{"formula": "a-HfO2 with a surface OH coverage of 6.7 per nm²", "case": "reaction O-H* + HfCl4 → O-HfCl3* + HCl at a full inhibitor layer of octylphosphonic acid (bound by OctPO3H2 + OH* → PC8H17O3* + H* + H2O; 5.0 per nm²), 1.19 nm² surface unit cell, gas-phase pressure of 10 Pa", "xc": "transition-state theory on r²SCAN+rVV10", "remark": "not checked against measurements; a surface atom is drawn up, over an unknown barrier; from a constrained structure, not a true saddle; one patch of a glass that a learned potential made; the reference layer relaxed to a lower form; with estimated vibrations", "log10 of the prefactor of the reaction from the adsorbed state in s⁻¹ (250 °C)": 11.4, "log10 of the rate constant of the reaction from the adsorbed state in s⁻¹ (250 °C)": -38.7}
{"formula": "dried a-SiO2 with strained, exposed Si sites and 1.4 free OH/nm²", "case": "reaction Hf(MeCp)2Me(OMe) → Hf(MeCp)2(OMe)* + Me* (opening one of the surface's Si-O bonds; Hf(MeCp)2Me(OMe) = methoxo(methyl)bis(methylcyclopentadienyl)hafnium), 1.45 nm² surface unit cell, gas-phase pressure of 10 Pa", "xc": "transition-state theory on HSE06-D3(BJ)//r²SCAN+rVV10", "remark": "r2SCAN+rVV10 missed its lab check on sticking probabilities; a higher saddle may lie on the way; one patch of a glass that a learned potential made; the slab has a lower form", "log10 of the net rate per site in s⁻¹, ignoring competing reactions (150 °C)": 2.9, "log10 of the net rate per site in s⁻¹, ignoring competing reactions (250 °C)": 4.0, "log10 of the net rate per site in s⁻¹, ignoring competing reactions (350 °C)": 4.0, "log10 of the net rate per site in s⁻¹, ignoring competing reactions (450 °C)": 3.5}
{"formula": "disordered RuO2 layer on Ru(0001), with 3.8 OH per nm² (a model of ruthenium's native oxide), carrying the product of O-H* + MoF6 → O-MoF5* + HF", "case": "reaction MoF5* + H2 → MoHF4* + HF, 1.57 nm² cell, gas at 10 Pa", "xc": "transition-state theory on r²SCAN+rVV10", "remark": "not checked against measurements; one patch of a glass that a learned potential made; the precursor's own reaction is doubtful", "Arrhenius activation energy of the reaction from the adsorbed state (250 °C) [eV]": 1.43, "log10 of the prefactor of the reaction from the adsorbed state in s⁻¹ (250 °C)": 11.1, "log10 of the rate constant of the reaction from the adsorbed state in s⁻¹ (250 °C)": -2.7, "log10 of the reaction probability per collision (250 °C)": -15.7}
{"formula": "Ge(100)-(2×1), with one H on each dimer atom", "case": "(tert-butyl)phosphine adsorbed, 1.28 nm² cell, gas at 10 Pa", "xc": "transition-state theory on HSE06-D3(BJ)//r²SCAN+rVV10", "remark": "not checked against measurements", "log10 of the equilibrium fractional coverage by the intact molecule, ignoring reactions (250 °C)": -8.3}
{"formula": "a-Al2O3 with a surface OH coverage of 7.2 per nm²", "case": "reaction WOCl4 → WOCl3* + Cl* at a full inhibitor layer of aniline (bound by aniline + OH* → C6H6N* + H2O; 4.5 per nm²), less one molecule per cell,, 1.11 nm² surface unit cell, gas-phase pressure of 10 Pa", "xc": "transition-state theory on r²SCAN+rVV10", "remark": "not checked against measurements; from a constrained structure, not a true saddle; one patch of a glass that a learned potential made; the slab has a lower form; with estimated vibrations", "log10 of the prefactor of the reaction from the adsorbed state in s⁻¹ (400 °C)": 12.1, "log10 of the rate constant of the reaction from the adsorbed state in s⁻¹ (400 °C)": -4.2}
{"formula": "bare TiN(100) slab", "case": "H2 adsorbed on a full inhibitor layer of trichloro(propyl)silane (bound by Si(nPr)Cl3 → SiC3H7Cl2* + Cl*; 1.7 per nm²), 1.78 nm² supercell", "xc": "transition-state theory on r²SCAN+rVV10", "remark": "this method missed its lab check on layers' densities and losses", "Arrhenius activation energy of molecular desorption (250 °C) [eV]": 0.21, "log10 of the prefactor of molecular desorption in s⁻¹ (250 °C)": 14.6, "log10 of the rate constant of molecular desorption in s⁻¹ (150 °C)": 12.1, "log10 of the rate constant of molecular desorption in s⁻¹ (250 °C)": 12.6, "log10 of the rate constant of molecular desorption in s⁻¹ (350 °C)": 12.9, "log10 of the rate constant of molecular desorption in s⁻¹ (450 °C)": 13.1}
{"formula": "Ru (0001), bare", "case": "reaction AlHMe2 → AlHMe* + Me* (AlHMe2 = hydridodimethylaluminium), 1.01 nm² surface unit cell, gas-phase pressure of 10 Pa", "xc": "transition-state theory on rev-vdW-DF2//r²SCAN+rVV10", "remark": "this method missed its lab check on sticking probabilities; an upper limit; no saddle was found", "log10 of the reaction probability per collision (250 °C)": 0.0}
{"formula": "bare W(110)", "case": "reaction Hf(NMe2)4 → C8H23HfN4* + H* (by C-H scission; Hf(NMe2)4 = tetrakis(dimethylamido)hafnium) at a full inhibitor layer of butanethiol (bound by BuSH → C4H9S* + ½ H2; 6.1 per nm²), less one molecule per cell,, 1.48 nm² cell", "xc": "optB88-vdW//r²SCAN+rVV10", "remark": "not checked against measurements; a higher saddle may lie on the way; an unconfirmed saddle; the reference layer relaxed to a lower form", "transition-state energy (relative to the separated reactants) [eV]": 2.03, "activation barrier (from the adsorbed state) [eV]": 2.90, "shift of the transition-state energy by the inhibitor (inhibited less uninhibited surface, each at its best site) [eV]": 4.95}
{"formula": "bare TiC(100) slab", "case": "(cyclopentadienyl)tris(dimethylamido)hafnium adsorbed, 1.21 nm² supercell", "xc": "transition-state theory on rev-vdW-DF2//r²SCAN+rVV10", "remark": "not checked against measurements", "Arrhenius activation energy of molecular desorption (250 °C) [eV]": 1.21, "log10 of the rate constant of molecular desorption in s⁻¹ (150 °C)": 8.6, "log10 of the rate constant of molecular desorption in s⁻¹ (250 °C)": 11.4}
{"formula": "2×1 reconstruction of the Si0.5Ge0.5 (100) surface terminated with one hydrogen per dimerized atom", "case": "reaction Si-H* + RuCp2 → Si-Ru(C5H5)* + CpH (with further changes of bonds; RuCp2 = bis(cyclopentadienyl)ruthenium), 1.22 nm² surface unit cell, gas-phase pressure of 10 Pa", "xc": "transition-state theory on optB88-vdW//r²SCAN+rVV10", "remark": "r2SCAN+rVV10 missed its lab check on sticking probabilities; one random arrangement of the alloy; other bonds change too", "log10 of the net rate per site in s⁻¹, ignoring competing reactions (150 °C)": -11.8, "log10 of the net rate per site in s⁻¹, ignoring competing reactions (250 °C)": -9.5, "log10 of the net rate per site in s⁻¹, ignoring competing reactions (350 °C)": -7.9, "log10 of the net rate per site in s⁻¹, ignoring competing reactions (450 °C)": -6.7}
{"formula": "amorphous WO3 with 4.1 OH per nm² (a model of tungsten's native oxide), carrying the product of MoO2(acac)2 → MoO2(acac)* + acac*", "case": "reaction MoO2(acac)* + H2 → (MoO2(acac)·H2)* (with its H-H bond parted), 1.46 nm² supercell", "xc": "r²SCAN+rVV10", "remark": "not checked against measurements; a spin crossing wasn't calculated; one patch of a glass that a learned potential made; the path was followed in a higher electronic state; the precursor's own reaction is doubtful", "activation barrier (from the adsorbed state) [eV]": 1.64, "transition-state energy (relative to the separated reactants) [eV]": 1.57}
{"formula": "Cu2O(100) with 5.6 bridging OH per nm² (a model of copper's native oxide), carrying the product of Ru(chd)(CO)3 → Ru(chd)(CO)2* + CO", "case": "H2 adsorbed, 1.43 nm² supercell", "xc": "r²SCAN+rVV10", "shortest distance from the molecule's H to the surface's Cu [Å]": 3.01, "net Bader charge of the adsorbed molecule [e]": -0.01}
{"formula": "a-MoO3 surface (4.1 OH nm⁻²) representing the native oxide of molybdenum", "case": "reaction [C6H6N]* + Ru(EtCp)2 → EtCp* + [C6H6N]Ru(EtCp) (Ru(EtCp)2 = bis(ethylcyclopentadienyl)ruthenium) at a full inhibitor layer of aniline (bound by aniline + OH* → C6H6N* + H2O; 2.7 per nm²), 1.46 nm² surface unit cell, gas-phase pressure of 10 Pa", "xc": "transition-state theory on r²SCAN+rVV10", "remark": "not checked against measurements; a structure isn't fully relaxed; from a constrained structure, not a true saddle; one patch of a glass that a learned potential made; with estimated vibrations", "log10 of the prefactor of the reaction from the adsorbed state in s⁻¹ (250 °C)": 13.6, "log10 of the rate constant of the reaction from the adsorbed state in s⁻¹ (250 °C)": -7.4}
{"formula": "bare Cu(111)", "case": "reaction AlCl3 → AlCl2* + Cl* at a full inhibitor layer of aniline (bound by aniline → C6H6N* + ½ H2; 5.4 per nm²), less one molecule per cell,, 1.48 nm² cell, gas at 10 Pa", "xc": "transition-state theory on r²SCAN+rVV10", "remark": "not checked against measurements; from a constrained structure, not a true saddle; the product can fall back, so it assumes a further step that takes 1 s; the top may be a constrained point on the way into the layer; with estimated vibrations", "log10 of the net rate per site in s⁻¹, ignoring competing reactions (150 °C)": -5.9, "log10 of the net rate per site in s⁻¹, ignoring competing reactions (250 °C)": -7.0, "log10 of the net rate per site in s⁻¹, ignoring competing reactions (350 °C)": -7.7}
{"formula": "O-MoO2(acac)*-modified a-Ta2O5 (4.7 OH per square nanometre), the chemisorbed product of O-H* + MoO2(acac)2 → O-MoO2(acac)* + Hacac", "case": "reaction MoO2(acac)* + H2 → MoHO(OH)(acac)*, 1.27 nm² supercell", "xc": "ωB97M-V//r²SCAN+rVV10", "remark": "not checked against measurements; one patch of a glass that a learned potential made; the precursor's own reaction is doubtful; the reference surface relaxed to a lower form; the slab has a lower form", "activation barrier (from the adsorbed state) [eV]": 1.80, "transition-state energy (relative to the separated reactants) [eV]": 1.66, "reaction energy (from the separated reactants to the adsorbed products) [eV]": 0.64}
{"formula": "clean C54-TiSi2(001) surface", "case": "reaction HfCp(OMe)3 → Hf(OMe)3* + C5H5* (HfCp(OMe)3 = (cyclopentadienyl)trimethoxohafnium), 1.57 nm² surface unit cell, gas-phase pressure of 10 Pa", "xc": "transition-state theory on r²SCAN+rVV10", "remark": "this method missed its lab check on sticking probabilities; a higher saddle may lie on the way; the saddle may be that of another motion; the slab has a lower form; with estimated vibrations", "log10 of the prefactor of the reaction from the adsorbed state in s⁻¹ (250 °C)": 14.8, "log10 of the rate constant of the reaction from the adsorbed state in s⁻¹ (250 °C)": 8.2}